crystal & symmetry & system & functional & vacuum work function [eV] \\
\hline
(101̄0)-oriented YAgSn surface & P6₃mc & 12.1-Å-thick slab & WC & 4.28 \\